DFT results

Nb₄CrOsB₄ in P4/m, No. 83
functional: HSE06
bulk modulus B0: 300 GPa

Cd2Be4Se3Te3 in P3m1
functional: r2SCAN
bulk modulus B0: 57 GPa

Ag₂ZnBr₂I₂ in P1, No. 1
functional: PET-OMat-S (machine-learned potential)
bulk modulus B0: 13 GPa

CAsF5N2OSe2 in P21/c
functional: SevenNet-0+D3(BJ) (machine-learned potential)
bulk modulus B0: 15 GPa

TiWNi₂Si₄ in P2/m, No. 10
functional: PET-OMat-S (machine-learned potential)
bulk modulus B0: 159 GPa

Y₂Co₂O₅ in P4₂/m, No. 84
functional: PET-OMat-S (machine-learned potential)
bulk modulus B0: 109 GPa

Ir₂CuAl in P4/mmm, No. 123
functional: r2SCAN
bulk modulus B0: 256 GPa

FeRh₄ZnIn₂ in P4/mmm, No. 123
functional: MACE-MPA-0 (machine-learned potential)
bulk modulus B0: 163 GPa

Ga₄SbAs₃ in P6₃mc, No. 186, lattice fixed to that of Ga₄SbP₃
functional: GFN1-xTB (tight binding)
bulk modulus B0: 75 GPa

FeRh₄ZnSn₂ in P4/mmm, No. 123
functional: PBEsol
remark: not the ground state
bulk modulus B0: 198 GPa

Pt₂Cu₂Al in R3̄m, No. 166
functional: r2SCAN
bulk modulus B0: 190 GPa

Cd2As2O7 in P-1
functional: MACE-MPA-0 (machine-learned potential)
bulk modulus B0: 86 GPa